Simulation summary

formula & space group & system & method & remark & maximum local spin moment [μ_B] \\
\hline
Ti2NbVO8 & P1 & - & DFT (PBEsol) & doubtful: the moment doesn't fit the electron count, so bands are partly filled on this k-mesh & 1.378 \\
SnO2 & - & (001) surface slab, approximately 8 Å thick, with V on the outermost Sn sites & hybrid DFT (HSE06) & - & 1.033 \\